Simulation summary

Crystal & Symmetry & System & Method & Remark & Transition level above the valence band top at -2% biaxial strain in the (001) plane (-1/-2) [eV] \\
\hline
monoclinic ZrO2 & P21/c & La on Zr's site next to Nb on Zr's site, in its lowest form at each charge & HSE & the pair may not be bound; the supercell may bias an open shell's anisotropy; it may have changed its form; not checked against measurements & 4.851 \\